Simulation summary

With a mean-field microkinetic model on rev-vdW-DF2 (worse than guessing on published processes), we obtain for thermally driven ALD of ruthenium on the (0001) face of Ru by successive exposures to Cp2Ru, NH3 and H2 (doses: 10 Pa for 2 s then 100 Pa for 10 s then 100 Pa for 10 s, with 5 s purges) (remark: this model missed its lab check; the model has no sink for the precursor's carbon, so any that stays limits growth; self-limited growth, with solid C favoured; the cycles swing, perhaps falsely, and their mean is taken) a net number of Ru atoms deposited per unit area per cycle at 400 °C of 0.64 atoms/nm².